Computed values

Compound; Space group; Case; Functional; Ionization energy [eV]
orthorhombic Mg4CdO5 (magnesium cadmium oxide); Immm, #71; (010) surface, film 8.6 angstroms in thickness; DFT-LDA; 5.3